{"compound": "K2LuIrO6", "space_group": "Fm-3m", "method": "HSE06", "calculated band gap [eV]": 0.00}
{"compound": "Cs2ZnNp2S6", "space_group": "C2/m", "method": "HSE06", "calculated band gap [eV]": 2.42}
{"compound": "BaLaAuSe2S", "space_group": "Cmcm", "method": "HSE06", "calculated band gap [eV]": 2.11}
{"compound": "Rb2YNpTe4", "space_group": "P2/m", "method": "HSE06", "calculated band gap [eV]": 1.84}
{"compound": "Na3LiPb3O8", "space_group": "R-3m", "method": "r2SCAN", "calculated band gap [eV]": 1.25}
{"compound": "Na3NiH5", "space_group": "Cmcm", "method": "HSE06", "calculated band gap [eV]": 1.62}
{"compound": "NaCa2RuO6", "space_group": "P2_1/c", "method": "r2SCAN", "calculated band gap [eV]": 0.00}
{"compound": "Ruddlesden-Popper K3Cu2F7", "method": "HSE06", "calculated band gap [eV]": 2.64}
{"compound": "HfMoO4", "space_group": "I4_1/amd", "method": "HSE06", "calculated band gap [eV]": 3.13}
{"compound": "LaGaV2O8", "space_group": "P-3m1", "method": "r2SCAN", "calculated band gap [eV]": 3.69}
{"compound": "Ba2PO3N", "space_group": "Pnma", "method": "HSE06", "calculated band gap [eV]": 4.95}
{"compound": "PdAu2", "space_group": "R-3m", "method": "r2SCAN", "calculated band gap [eV]": 0.00}
{"compound": "Eu2SnO4", "space_group": "Pbam", "method": "HSE06", "calculated band gap [eV]": 0.26}
{"compound": "V12W3Mo", "space_group": "P4/mmm", "method": "r2SCAN", "calculated band gap [eV]": 0.00}
{"compound": "Rb2TeSe2", "space_group": "Cmc2_1", "method": "HSE06", "calculated band gap [eV]": 1.47}
{"compound": "CaSc2O4", "space_group": "Cmcm", "method": "HSE06", "calculated band gap [eV]": 4.49}